InGaZnO4 (amorphous, low density, 4.75 g/cm³), In atom (neighbours O at 2.09, 2.11, 2.14, 2.14 and 2.29 Å; nearest metal Ga at 3.08 Å; 3.05 Å from the defect) at an O vacancy holding two H (charge +1; as H2; the missing O was bonded to 1 Ga and 2 Zn; nearest metals Ga at 1.8 Å, Zn at 2.6 Å, Zn at 2.8 Å, In at 3.1 Å and Ga at 3.7 Å) | r2SCAN (remark: a learned potential made the glass; the structure isn't a minimum in HSE06; this form is never the stable one in HSE06) | s-channel spin population in the atom's projector augmented-wave sphere -0.001 electrons | p spin population ρ_p inside the atom's PAW sphere -0.002 electrons | atomic d spin population ρ_d within the PAW radius 0.001 electrons